Calculated properties

Compound, System, Theory, Remark, Result
amorphous InGaZnO4, "Ga atom (with a share of the trapped electrons; neighbours O at 1.85, 1.90 and 1.93 Å; nearest metal In at 2.91 Å; 3.12 Å from the defect) at an O vacancy holding one H (charge -1; as H on metal; the missing O was bonded to 2 In and 1 Ga; nearest metals In at 1.9 Å, In at 2.5 Å, Ga at 3.1 Å, Ga at 3.7 Å and Ga at 3.8 Å)", LAK ΔSCF on r2SCAN geometries, "not checked against measurements; a learned potential made the glass; it may ionize in a larger cell; metals trap two of the electrons, and in HSE06 such forms are almost never as stable as charge +1; without the cell's charged background, about 0.2 eV higher per unit of positive charge", core-level Ga 2p binding-energy shift (relative to its element's mean in the defect-free film) -1.15 eV
polar o-HfO2 with 3.12% of the cations replaced by Ti, "relaxed lattice parameters and positions (zero stress), one Hf31TiO64 SQS, no configurational averaging", DFT (PBEsol), not checked against measurements, Hill bulk modulus 215 GPa; Hill shear modulus 112 GPa
Ir(C2H4)2 adsorbed on Si-terminated IrSi(011) (axes b < a < c), -, optB88-vdW//rev-vdW-DF2, the same calculation in rev-vdW-DF2 missed its lab check, "formation energy (against Ir(s), CH4(g) and H2(g)) 2.86 eV"
an isolated pair of neutral S and V atoms, "lowest electronic state found, relative to the separate atoms", scalar-relativistic PBE0, not checked against measurements, interaction energy (1.1 Å apart) 41.73 eV; interaction energy (1.2 Å apart) 26.32 eV; interaction energy (1.3 Å apart) 15.70 eV; interaction energy (1.4 Å apart) 8.376 eV; interaction energy (1.5 Å apart) 3.381 eV; interaction energy (1.6 Å apart) 0.034 eV